First-principles data

r2SCAN-D4//PBE0-D3(BJ) predicts that the gas-phase reaction Ta(NtBu)(NMe2)3 + H2 → Ta(NtBu)H(NMe2)2 + HNMe2 (remark: not checked against measurements) has a reaction enthalpy at 298 K of 88.2 kJ/mol. B3LYP-D4/C-PCM with no outer waters gives [Hf(CHO2)(OH)3(H2O)2] in aqueous solution (distorted octahedral, singlet, ligand bound by 1 carboxyl O; ligand, in any protonation state: formate) an O–H bond length for the most positively charged H of 0.971 Å, a vibrational ZPE of 282.4 kJ/mol and a CN of Hf of 6. r2SCAN on HSE06 geometries gives an oxygen–indium divacancy in InGaZnO4 (indium gallium zinc oxide) (space group P2/m) (Ga and Zn ordered in rows, charge 0, spin 1/2, on the In site with 6 O at a mean 2.19 Å and the O site with 3 In and 1 Zn at a mean 2.12 Å, about Cs symmetry, nucleus: In with 6 O at 2.12 to 2.28 Å, 3.99 Å from the atom with the most spin, mean of 2 alike) an e²Qq/h of ¹¹⁵In of -131 MHz and a N↑ − N↓ in the atom's Voronoi cell of 0.000 electrons. transition-state theory on rev-vdW-DF2//r2SCAN+rVV10 gives MoCl5 adsorbed on a full inhibitor layer of bis(dimethylamino)dimethylsilane (bound by SiMe2(NMe2)2 + 2 H* → SiC4H13N* + C2H7N; 2.0 per nm²) on amorphous WO3 with 4.1 OH per nm² (a model of tungsten's native oxide) (1.46 nm² cell) (remark: not checked against measurements; one patch of a glass that a learned potential made; other bonds change too; with estimated vibrations) an Arrhenius E_a for molecular desorption at 400 °C of 0.46 eV, a log10 of the rate coefficient for molecular desorption in s⁻¹ at 250 °C of 12.1 and a log10 of the rate coefficient for molecular desorption in s⁻¹ at 400 °C of 13.1.